DFT results

r2SCAN meta-GGA predicts that interstitial argon diffusion in hexagonal tantalum(III) nitride in P-6m2 (at rest Ar takes a site of N and pushes that atom out, at the highest saddle for diffusion in three dimensions, Ar next to 3 N and 4 Ta, host N displaced off the lattice sites) has a closest Ar-N contact of 2.01 Å, a closest Ar-Ta contact of 2.13 Å, an off-centre distance of argon from the closest ideal nitrogen site (vacated) of 1.19 Å and a jump length of Ar of 1.87 Å.